Simulation summary

compound	symmetry	case	theory	remark	result
(001)-oriented monoclinic HfO$_{2}$ between (001)-oriented Ti$_{3}$AlC electrodes	-	Hf atom (bonded to 1 N at 2.06 Å and 5 O at 2.09 to 2.41 Å; bonded to the added N; 2.9 Å into the monoclinic HfO2(001) from the electrode's outer plane) at N on O's site (1.7 Å into the monoclinic HfO2(001) from the electrode's outer plane) in a stack	LAK ΔSCF on r2SCAN geometries	atoms' shifts narrowly missed their lab check; one small model of the interface; atoms move off their sites; the stack's own moments are left out; without the defect, a final state screened by an electron from the metal, up to 1 eV under the poorly screened one; a final state screened by an electron from the metal, up to 1 eV under the poorly screened one; the frozen core made Hf's shifts 21% too large in test molecules	change in the same atom's Hf 4f binding energy on introducing the defect -0.60 eV
4H-SiC	P6$_{3}$mc, no. 186	W dopant on a C site, 4H, C(h) site, q = +2, W off-site in an interstitial-vacancy-like geometry, no phonon-carrier scattering, n$_{def}$ = 1e20 cm⁻³	HSE06 (partly with r2SCAN force constants) + T-matrix and Boltzmann transport	the same calculation in r2SCAN missed its lab check on dopants that give free carriers; the defect's scattering is probably a little low; from a small supercell, whose images affect the defect strongly	mean phonon relaxation rate due to defect scattering at 2 THz 12 ns⁻¹; mean phonon relaxation rate due to defect scattering at 3 THz 65 ns⁻¹; mean phonon relaxation rate due to defect scattering at 4 THz 220 ns⁻¹; mean phonon relaxation rate due to defect scattering at 6 THz 280 ns⁻¹; mean phonon relaxation rate due to defect scattering at 8 THz 240 ns⁻¹; mean phonon relaxation rate due to defect scattering at 12 THz 200 ns⁻¹